gas-phase dissociative ionization e⁻ + Ir(Me-amd)(CO)2 → Ir(Me-amd)(CO) + CO⁺ + 2 e⁻, Me-amd: N,N'-dimethylacetamidinato by B2GP-PLYP-D3(BJ)//ωB97X-D3(BJ) (remark: not checked against measurements) => thermochemical onset at 0 K 17.02 eV
rutile-phase TiO2 with 1 substitutional Sn on the Ti sublattice per 8-formula-unit supercell, (110) epi film, biaxial strain 0%, SG C2/m, ideal rutile axes a ≤ b by GGA-PBEsol (remark: the same calculation in r2SCAN+rVV10 missed its lab check; r2SCAN+rVV10 missed a lab check of how strain shifts anatase's soft mode; undoped rutile TiO2 comes out much too soft) => soft-mode frequency ωs in the a direction 42 1/cm, soft-mode frequency along the b axis 42 1/cm, soft TO mode frequency for E ∥ c 42 1/cm, fraction of the a-axis ionic permittivity due to the soft mode 0.43, fractional soft-mode contribution to ε_ion along b 0.43, fraction of the c-axis ionic permittivity due to the soft mode 0.17
gaseous MgCpH, name: (cyclopentadienyl)hydridomagnesium by binary-encounter-Bethe (BEB) theory on Hartree-Fock orbitals with an ωB97M-V threshold (remark: not checked against measurements) => electron-impact TICS at 10 eV 0.380 Å², electron-impact TICS at 12 eV 1.50 Å², electron-impact TICS at 15 eV 3.09 Å², electron-impact TICS at 20 eV 6.05 Å², electron-impact TICS at 30 eV 10.2 Å², electron-impact TICS at 50 eV 13.2 Å²
Lu adatom on the Lu/Si-terminated (001) surface of CrB-type LuSi, non-reconstructed surface by PBEsol + transition-state theory with r2SCAN vibrations (remark: the same calculation in r2SCAN missed its lab check on pure metals' adatoms; this ideal face wouldn't be stable in equilibrium) => log10 D_defect (cm²/s) at 300 °C, ⊥ [100] -15.9, log10 surface mass diffusivity δD [cm³/s], stoichiometric crystal, across [100], 100 °C -51.9, log10 surface mass diffusivity δD [cm³/s], stoichiometric crystal, across [100], 300 °C -36.9, log10 surface mass diffusivity δD [cm³/s], stoichiometric crystal, across [100], 400 °C -32.8
Mo(110), with half a layer of O in threefold hollows (2×1), reaction H2 → H* + H* (on the surface's metal atoms), 1.12 nm² cell by RPBE//r2SCAN+rVV10 (remark: r2SCAN+rVV10 missed its lab check on barriers) => barrier height measured from the adsorbed state 0.05 eV, transition-state energy relative to the separated reactants 0.27 eV
slab model of the orthorhombic Pca21 HfO2 (111) surface (free-standing, 8 cation layers), P along [001], double-sided H2O adsorption (4 per face) with 1 H⁺ removed at P+ and re-adsorbed at P−, all per 45 Å² cell by r2SCAN+rVV10 (remark: not checked against measurements; some molecules are loosely bound and turn easily; sensitive to the arrangement of H; the k-mesh can miss a band edge) => electron affinity of the P+ face measured from the bulk EC 1.35 eV, electron affinity (EA) based on the bulk conduction band edge, on the face with negative polarisation charge 0.16 eV
indium gallium oxide (amorphous, 3 In per 1 Ga), Ga atom (neighbours O at 1.83, 1.89, 1.89 and 2.06 Å; nearest metal In at 2.96 Å; 1.69 Å from the defect) at an O vacancy (charge +1; the missing O was bonded to 3 In and 1 Ga; nearest metals Ga at 1.7 Å, In at 1.9 Å, In at 2.4 Å, In at 3.2 Å and Ga at 3.4 Å) by LAK on r2SCAN geometries (remark: a learned potential made the glass; it may ionize in a larger cell; this form is never the stable one in HSE06) => s-projected atomic spin population (PAW sphere) 0.043 electrons, α minus β p-electron population in the atom's PAW sphere 0.047 electrons, d spin density integrated over the atom's PAW sphere 0.010 electrons
amorphous SiO2 with 4.1 OH per nm², reaction O-H* + CoCp2 → O-Co(C5H5)* + CpH (CoCp2 = bis(cyclopentadienyl)cobalt) at a full inhibitor layer of acetic acid (bound by AcOH + OH* → C2H3O2* + H2O; 3.4 per nm²), less one molecule per cell,, 1.45 nm² cell by optB88-vdW//r2SCAN+rVV10 (remark: not checked against measurements; its electronic state is in doubt; one patch of a glass that a learned potential made; the slab has a lower form) => overall reaction energy, separated reactants to separated products 0.84 eV
the gas-phase dissociation TiCpMe → TiMe + Cp by r2SCAN-D4//ωB97X-D3(BJ) (remark: not checked against measurements) => D_0 4.10 eV
gaseous AlH2(NEt2), name: (diethylamido)dihydridoaluminium by binary-encounter-Bethe (BEB) theory on Hartree-Fock orbitals with an ωB97M-V threshold (remark: not checked against measurements) => electron-impact TICS at 10 eV 0.293 Å², electron-impact TICS at 12 eV 0.716 Å², electron-impact TICS at 15 eV 2.24 Å², electron-impact TICS at 20 eV 6.03 Å², electron-impact TICS at 30 eV 11.5 Å², electron-impact TICS at 50 eV 15.8 Å²
amorphous In2O3, O atom (neighbours In at 2.08 Å (which has 6 O), In at 2.15 Å (5 O), In at 2.16 Å (5 O), In at 2.26 Å (6 O)), pristine, quenched model 1, 1 eV broadening, energies calibrated against the measured ZnO peak by r2SCAN with half a core hole (remark: such values missed their lab check; a learned potential made the glass) => O K-edge onset energy (σ = 0.25 Mb) 531.67 eV, center of mass of the O K-edge XAS spectrum between 528 and 548 eV 538.57 eV, oxygen K-edge absorption peak energy (1st of 2 peaks) 533.6 eV, position of the 2nd of 2 oxygen K-edge absorption peaks 538.3 eV
amorphous phase of InGaZnO4 (270 K/ps quench), In atom (bonded to 5 O; 2.72 Å from the defect) at interstitial H (charge +1; as a hydroxyl; nearest metals Ga at 2.5 Å, In at 2.7 Å, Zn at 3.0 Å, In at 3.2 Å and Ga at 3.6 Å) by r²SCAN (remark: not checked against measurements; a learned potential made the glass; without the cell's charged background, about 0.2 eV higher per unit of positive charge; with the core hole its sign may differ) => In 1s BE shift (initial state only) vs. mean In BE of the defect-free film 0.18 eV, defect-induced initial-state shift in the In 1s binding energy of the same atom 0.21 eV